Calculated properties

formula, symmetry, method, density [g/cm³], formation energy ΔEcp relative to the most competing phases [meV atom⁻¹], atomization energy per atom [eV atom⁻¹], experiment
δ-ZnCl2, -, r²SCAN, 2.92, -746, 2.74, "density 2.98 g/cm³ (δ, calculated from lattice parameters); ZnCl2 (phase not stated): cohesive energy 789.14 kJ/mol (standard enthalpy of atomisation at 298 K)"
K2GaAlTe4, No. 5, r2SCAN+rVV10, 4.01, 41, 3.18, -